| Compound | Space group | System | Functional | Remark | Result |
|---|---|---|---|---|---|
| dittmarite-type KMnPO4·H2O | - | - | r²SCAN+U | has imaginary modes | most imaginary phonon frequency -76 cm-1; highest phonon frequency 3595 cm-1; highest longitudinal phonon frequency at gamma 3595 cm-1 |
| Ag2ZnSiO4 | Pc | Zn 2p core level, reference: zinc, in space group 194 | r²SCAN | - | binding energy from the valence band top 1020.12 eV; binding energy shift -1.68 eV; initial state part of the shift -3.86 eV; screening part of the shift 2.18 eV |
| Cu2O | No. 141 | at 300 K | r²SCAN | - | median speed (heat carriers along the worst direction) 1.3 km/s; median lifetime (heat carriers along the worst direction) 7.5 ps |
| MgNiO4Pt | No. 74 | - | r²SCAN+U | - | energy above hull 4 meV/atom; density 7.33 g/cm³; formation energy with spin-orbit coupling -1.564 eV/atom |
| Li4O18 | No. 14 | - | HSE | - | electronic permittivity 3.04; refractive index 1.74; birefringence 0.263; reflectance below the gap 0.074; electronic polarisability 30.1 Å³ per formula unit |
| Ba2CrNbO6 | No. 194 | - | r²SCAN+U | - | rms displacement along one axis at 298 K (Ba) 0.076 Å; rms displacement along one axis at 298 K (Cr) 0.056 Å; rms displacement along one axis at 298 K (Nb) 0.054 Å; rms displacement along one axis at 298 K (O) 0.080 Å |
| K2NiF4-type Ca2SiO4 | I4/mmm | at 300 K | r²SCAN | - | lattice thermal conductivity 16 W/(m K); isotopically pure lattice thermal conductivity 17 W/(m K); lattice thermal conductivity in 100 nm grains 11 W/(m K); lattice thermal diffusivity 5.8 mm²/s; isochoric heat capacity 2.85 MJ/(m³ K); heat capacity weighted anharmonic linewidth percent of frequency 1.6 |
| C4H6ClN3Zn | No. 14 | - | r²SCAN+rVV10 | - | mean on site force constant (Zn) 171 N/m; mean on site force constant (C) 844 N/m; mean on site force constant (N) 643 N/m; mean on site force constant (H) 224 N/m; mean on site force constant (Cl) 70 N/m |
| h-BN-type MgO | - | electrons | HSE06 with spin–orbit coupling | - | Seebeck coefficient at 300 K (doping 1e+18 per cm³) -368 μV/K; Seebeck coefficient at 300 K (doping 1e+19 per cm³) -181 μV/K; Seebeck coefficient at 300 K (doping 1e+20 per cm³) -53 μV/K |
| Al4Ca3O10Zn | No. 29 | - | r²SCAN | - | elastic constant (C11) 213 GPa; elastic constant (C12) 57.1 GPa; elastic constant (C13) 66.1 GPa; elastic constant (C22) 189 GPa; elastic constant (C23) 62.0 GPa; elastic constant (C33) 174 GPa |
| Dy3GaNiS7 | No. 173 | - | r²SCAN | - | rms displacement at 298 K (S, c) 0.087 Å; rms displacement at 298 K (S, perpendicular to c) 0.088 Å |
| C6H8BKN4 | No. 36 | holes | r²SCAN with spin–orbit coupling | The holes are so heavy that they may hop rather than move in bands, which the calculation assumes | Seebeck coefficient at 900 K (doping 1e+18 per cm³) 887 μV/K; Seebeck coefficient at 900 K (doping 1e+19 per cm³) 689 μV/K; Seebeck coefficient at 900 K (doping 1e+20 per cm³) 490 μV/K; Seebeck coefficient at 900 K (doping 1e+21 per cm³) 292 μV/K |
| Cu2F6Ga | No. 58 | - | r²SCAN | - | vibrational free energy (50 K) 46 meV/atom; vibrational free energy (100 K) 43 meV/atom; vibrational free energy (200 K) 29 meV/atom; vibrational free energy (298 K) 6 meV/atom; vibrational free energy (600 K) -105 meV/atom; vibrational free energy (1000 K) -311 meV/atom |
| Lu2MnSe4 | No. 227 | - | r²SCAN+rVV10 and PBEsol+U | - | static permittivity 13.5 |
| Cl3Tc | No. 12 | at 600 K | r²SCAN+rVV10 | - | median speed (heat carriers along the worst direction) 1.4 km/s; median lifetime (heat carriers along the worst direction) 14 ps |
| CdHgSeTe | No. 160 | at 300 K | r²SCAN+rVV10 | - | lattice thermal conductivity within one 100 nm grain (a) 0.84 W/(m K); lattice thermal conductivity within one 100 nm grain (b) 0.84 W/(m K); lattice thermal conductivity within one 100 nm grain (c) 0.50 W/(m K) |